DFT results

- Sr3Pb2O7 (I4/mmm): MACE-MPA-0 (machine-learned potential) energy of formation -1.98 eV/atom
- GeIn4STe6 (P-3m1), biaxial ε∥ = -1%, (0001) plane: r2SCAN+rVV10 strain normal to the (0001) plane 0.985 %
- TaWN2 (P-6m2): optB88-vdW lowest optical phonon at the zone centre (negative if imaginary) 119.5 cm⁻¹
- ScNi5 (P6/mmm), +6.75% shear strain between [1-100] and [11-20]: DFT-PBEsol mean distance to the nearest neighbour 2.367 Å, shortest distance from Ni to its first shell of neighbours 2.270 Å, longest distance from Ni to its first shell of neighbours 2.407 Å
- V2ReS6 (Cm), cell parameters taken from Ta2ReS6: r2SCAN+D3(BJ) mean distance to the nearest neighbour 2.372 Å, mean distance from the V site to its 6 nearest neighbours 2.371 Å
- Mg4Ge3Se5Te2 (R3m), biaxial ε∥ = -3%, (0001) plane: SCAN mean electron mass 0.27 m_e
- ordered Zn0.5Cd0.5S2 (P21/c): DFT-PBEsol volume 18.8 Å³/atom
- Pb4Si7C (Pm): DFT (r2SCAN) energy of formation 0.38 eV/atom
- Sr2OTe (P4/nmm): hybrid DFT (HSE06) onset of strong absorption (10 per μm) 3.853 eV, reflectance at 589 nm 15.00 %, refractive index at 589 nm 2.264, extinction coefficient at 589 nm 0.000, refractive index at 193 nm 2.217, extinction coefficient at 193 nm 1.762
- LaTeO (Cmce): TASK (remark: doubtful: the gap is so narrow that the bands may be crossed or inverted) calculated smallest direct gap 1.148 eV
- Zr2SeS (C2/c): GFN1-xTB (tight binding) volume 21.2 Å³/atom
- Na3Mn2BiO6 (C2), biaxial ε∥ = +2.25%, (001) plane: WC net moment 0.00 μB/atom
- La3LuPt4Sn2 (Amm2): PET-OMat-S (machine-learned potential) volume 24.0 Å³/atom
- ordered K0.2Na0.8I (Immm): hybrid DFT (HSE06) calculated smallest direct gap 4.578 eV
- Y6TaO12 (R-3): PBEsol+SOC density of states within about 0.4 eV of the Fermi level 0.550 states/eV per atom
- CaAgAs (P63mc): hybrid DFT (HSE06) calculated band gap 0.51 eV
- CsVAs2O7 (C2), biaxial ε∥ = +4.5%, (010) plane: hybrid DFT (HSE06) largest spin moment on one atom 1.878 μB
- V2Mn3Au (P63/mmc): AM05 density of states within about 0.4 eV of the Fermi level 1.155 states/eV per atom
- Cu3AuSn6 (R-3m), -3% uniaxial strain parallel to [0001]: PET-MAD-S 1.6 (machine-learned potential) energy relative to the unstrained cell 4.168 meV/atom, uniaxial stress, positive in tension -1.968 GPa
- Cs2TaOI5 (I4mm): hybrid DFT (HSE06) volume 44.6 Å³/atom
- PbIn2Te4 (I422), cell parameters taken from BaIn2Te4: DFT-PBEsol calculated band gap 0.60 eV
- TlAgMnSnBr6 (R3): DFT (LDA) energy of formation -0.79 eV/atom
- Zr5S4 (I4/m), biaxial ε∥ = +1.5%, (001) plane: DFT (r2SCAN) strain normal to the (001) plane -1.270 %
- CaIn2SiO6 (Cc), at 4 GPa: DFT-PBEsol mean electron mass 0.34 m_e
- ZnO (F-43m), shear strain of +3.38% between the [110] and [001] directions: DFT-PBEsol mean distance to the nearest neighbour 1.970 Å, shortest distance from O to its first shell of neighbours 1.970 Å, longest distance from O to its first shell of neighbours 1.972 Å
- Sr2CuSO6 (I4/m): DFT (r2SCAN) energy of formation -1.88 eV/atom
- HgPb4SSe4 (R3m): M05-2X calculated band gap 3.47 eV
- ordered Mg0.2Zn0.8Se0.4Te0.6 (R3m), -2% uniaxial strain parallel to [11-20]: SG4 calculated band gap 0.52 eV
- ZnAl2ZrN4 (Pm): DFT-PBEsol mean electron mass 0.35 m_e
- BaPtTeS6 (P-31m): DFT (r2SCAN) energy of formation -0.45 eV/atom
- Cs2UO4 (I4/mmm): hybrid DFT (HSE06) calculated band gap 3.70 eV
- VNiSi (Pnma), biaxial ε∥ = -1%, (010) plane: DFT-PBEsol volume 11.8 Å³/atom